DFT results

monoclinic Fe2PtNi (#10) was studied in DFT (PBE), where its electronic DOS in a window of about ±0.2 eV centered on the Fermi energy equals 0.889 states/eV per atom, its mean Fermi speed equals 3.090 10⁵ m/s, its spin polarization around the Fermi energy equals -58.75 % and its largest atomic spin magnetic moment equals 2.813 μB.
Within DFT-LDA, rhombohedral CoPSe3 (#148) (at 8 GPa) is found to have an electronic DOS in a window of about ±0.2 eV centered on the Fermi energy of 0.412 states/eV per atom.
Within DFT (PBEsol), tetragonal Fe3Co2Ni (#123) is found to have an electronic DOS in a window of about ±0.2 eV centered on the Fermi energy of 1.056 states/eV per atom, a spin polarization around the Fermi energy of -74.10 % and a largest atomic spin magnetic moment of 2.706 μB.
Within DFT (PBEsol), TiNiAl2 (I4/mmm) (+3% uniaxial strain along [001]) is found to have an electronic DOS in a window of about ±0.2 eV centered on the Fermi energy of 1.058 states/eV per atom, a mean Fermi speed of 2.048 10⁵ m/s and a largest atomic spin magnetic moment of 0.006 μB.
orthorhombic TiWO5 (#38) ((001) plane strained biaxially by -2.4%) was studied in DFT (PBE) (remark: doubtful), where its electronic DOS in a window of about ±0.2 eV centered on the Fermi energy equals 0.086 states/eV per atom.
Cr4TiVC4 (C2/m) (on the lattice of Cr4HfVC4) was studied in DFT-LDA, where its electronic DOS in a window of about ±0.2 eV centered on the Fermi energy equals 1.056 states/eV per atom and its largest atomic spin magnetic moment equals 0.002 μB.
cubic FePt (#221) was studied in DFT (PBEsol) (remark: not the ground state), where its electronic DOS in a window of about ±0.2 eV centered on the Fermi energy equals 1.388 states/eV per atom, its mean Fermi speed equals 3.079 10⁵ m/s, its spin polarization around the Fermi energy equals -81.76 % and its largest atomic spin magnetic moment equals 2.932 μB. Experimentally, FePt (CuAuI type, P4/mmm) has an ordered moment of 2.8 μB (for Fe, 300 K, atomically ordered).
trigonal Si2CGe (#156) (uniaxial [0001] strain of -3.6%, laterally clamped) was studied in DFT-LDA, where its electronic DOS in a window of about ±0.2 eV centered on the Fermi energy equals 0.202 states/eV per atom, its mean Fermi speed equals 5.253 10⁵ m/s, its elastic strain energy equals 19.75 meV per atom and its axial stress under uniaxial loading (tensile positive) equals -12.74 GPa.
Within DFT (PBE), rhombohedral RuCoSi4 (#166) is found to have an electronic DOS in a window of about ±0.2 eV centered on the Fermi energy of 0.359 states/eV per atom.
GeSe2 (P-3m1) was studied in DFT-LDA, where its electronic DOS in a window of about ±0.2 eV centered on the Fermi energy equals 0.316 states/eV per atom and its mean Fermi speed equals 3.587 10⁵ m/s.
trigonal TaWSe3Te (#156) was studied in PBE+D3(BJ), where its electronic DOS in a window of about ±0.2 eV centered on the Fermi energy equals 0.634 states/eV per atom, its intraband plasma frequency ω_p (isotropic average) equals 1.527 eV, its intraband plasma frequency ω_p (E ∥ ab) equals 1.859 eV, its directionally averaged resistivity–mean free path product equals 29.60 10⁻¹⁶ Ω m² and its product of resistivity and electron mean free path in the ab plane equals 20.00 10⁻¹⁶ Ω m².
Within DFT (PBEsol), hexagonal IrCu (#187) is found to have an electronic DOS in a window of about ±0.2 eV centered on the Fermi energy of 1.190 states/eV per atom and a mean Fermi speed of 3.002 10⁵ m/s.
Within DFT (PBEsol), rhombohedral Ta3MoVC5 (#160) is found to have an electronic DOS in a window of about ±0.2 eV centered on the Fermi energy of 0.446 states/eV per atom.
Within LDA (VWN), FeB-type TiSi (-1% strain applied along the [001] axis) is found to have an electronic DOS in a window of about ±0.2 eV centered on the Fermi energy of 0.309 states/eV per atom.
Within DFT-LDA, orthorhombic WMoN2 (#25) (+0.75% strain applied along the [100] axis) is found to have an electronic DOS in a window of about ±0.2 eV centered on the Fermi energy of 0.504 states/eV per atom, a mean Fermi speed of 5.680 10⁵ m/s, an elastic strain energy of 1.010 meV per atom and an axial stress under uniaxial loading (tensile positive) of 4.302 GPa.
orthorhombic NiVAs2 (#31) (+1.6% strain applied along the [100] axis) was studied in WC, where its electronic DOS in a window of about ±0.2 eV centered on the Fermi energy equals 0.602 states/eV per atom, its spin polarization around the Fermi energy equals -37.69 % and its largest atomic spin magnetic moment equals 0.757 μB.